We ran PBEsol on C49 hafnium digermanide (110) (11.0 Å film) (remark: doubtful) and found that its DOS near EF (about ±0.2 eV) is 0.424 states/eV per atom.
When Zr5Se2S2 (space group C2/m, No. 12) is calculated with MACE-MPA-0 (machine-learned potential), the ΔEf is -1.23 eV atom⁻¹.
We ran r2SCAN on a neutral Y vacancy (next to 12 Pt and 4 Y) in CaY3Pt8 (space group P3m1) (36-atom cell) and found that its DOS near EF (about ±0.4 eV) is 0.579 states/eV per atom.
We ran MACE-MPA-0 (machine-learned potential) on a neutral Si-on-Rh antisite in YbRh2Si2 (space group I4/mmm) (25-atom cell, from the pure elements) and found that its ΔEf is 2.42 eV.
We ran r2SCAN on Sr2SnS3 (space group C2/c, No. 15) and found that its V/N is 26.8 Å³ per atom.
We ran r²SCAN+D3(BJ)+SOC on neutral interstitial xenon (Xe_i) in SrPdGe3 (space group I4mm, No. 107) (25-atom cell, from the pure elements) (remark: doubtful: it includes the strain energy of another functional's geometry) and found that its ΔEf is 7.31 eV.
When a thin film exposing the (100) face of CaPdAuGa2 (about 8 Å thick (on the ordered crystal's own axes)) is calculated with WC, the electron work function is 3.88 eV.
We ran BEEF-vdW on a neutral cobalt-on-iron antisite defect (Co_Fe) in FeCo2Pt (space group P4/mmm, No. 123) (32-atom cell) and found that its DOS near EF (about ±0.4 eV) is 0.999 states/eV per atom, its DOS spin polarization near EF is -60.42 %, its net μ_spin per cell is 51.95 μ_B and its highest spin magnetic moment among all atomic sites is 2.856 μ_B.
When Ag7Al (space group P4/mmm, No. 123) is calculated with LDA (VWN) (remark: doubtful), the DOS near EF (about ±0.4 eV) is 0.301 states/eV per atom.
We ran vdW-DF-cx on FeRh2In (110) (space group Fm-3m, No. 225) (4.4 Å film) and found that its electron work function is 4.51 eV.
We ran HSE06 on cubic spinel zinc germanate and found that its directional harmonic mean hole mass ⟨1/mh*⟩⁻¹ is 1.168 m0.
We ran LDA on Zr2PtGe (010) (space group P2_1/m, No. 11) (3.9 Å film) and found that its electron work function is 3.78 eV.
We ran HISS on Nb3Ti5C8 (space group R3m, No. 160) and found that its DOS near EF (about ±0.4 eV) is 0.184 states/eV per atom.
When Ti3Au4 (100) (space group I4/mmm, No. 139) (5.0 Å film) is calculated with r2SCAN (remark: doubtful), the DOS near EF (about ±0.2 eV) is 0.719 states/eV per atom, the DOS spin polarization near EF is 18.79 % and the highest spin magnetic moment among all atomic sites is 1.413 μ_B.
When a neutral Cu vacancy in TbCuSi (space group P63/mmc) (24-atom cell) is calculated with r2SCAN, the DOS near EF (about ±0.4 eV) is 0.535 states/eV per atom, the DOS spin polarization near EF is -24.42 %, the net μ_spin per cell is 48.46 μ_B and the highest spin magnetic moment among all atomic sites is 5.873 μ_B.
We ran PET-OMat-S (machine-learned potential) on CaYZn4 (100) (space group Immm, No. 71) (6.6 Å film) and found that its surface energy σ is 0.97 J/m2.
When Pt2NiGe4 (11-20) (space group R-3m, No. 166) (9.8 Å film) is calculated with r2SCAN (remark: doubtful: the cells may differ in a second way, such as a distortion that only some of them made, so their differences needn't come from the stated change), the shortest interatomic distance d_min is 2.357 Å.
We ran GAM on a substitutional bismuth impurity at the ruthenium site (Bi_Ru) in Sr2CaRuO6 (space group P2_1/c, No. 14) (1 in 4) and found that its DOS near EF (about ±0.4 eV) is 0.305 states/eV per atom, its DOS spin polarization near EF is 84.63 %, its net μ_spin per cell is 5 μ_B and its highest spin magnetic moment among all atomic sites is 1.174 μ_B.
We ran HSE06 on a thin film exposing the (001) face of Mg2ZnO3 (about 13 Å thick ({100} on the underlying cubic axes), with Cu for the outermost Zn) and found that its computed electronic band gap is 0.00 eV.
When ordered ZnS0.8Se0.2 (100) (space group I-4m2, No. 119) (3.8 Å film) is calculated with HSE06, the EA is 2.81 eV.
When Nb substituting for Ta in Ba3LaTa2O9 (space group P-3m1) (1 in 6) is calculated with HSE06, the DOS near EF (about ±0.4 eV) is 0.162 states/eV per atom.
When the (100) surface of LaPt2B2C (space group I4/mmm) (9.6 Å film) is calculated with MVS, the DOS near EF (about ±0.2 eV) is 0.379 states/eV per atom.
When LaCo2GeN (space group Cmcm, No. 63) is calculated with PBEsol, the polycrystalline P-wave velocity is 5.577 km s⁻¹, the transverse elastic wave velocity in the polycrystal is 2.953 km s⁻¹ and the Debye temperature ΘD from the average sound velocity is 406.8 K.
We ran PBEsol on Gd substituting for Y in YTaN2 (space group P63/mmc) (1 in 8) and found that its DOS near EF (about ±0.4 eV) is 0.061 states/eV per atom, its DOS spin polarization near EF is -1.29 %, its net μ_spin per cell is 7.012 μ_B and its highest spin magnetic moment among all atomic sites is 6.794 μ_B.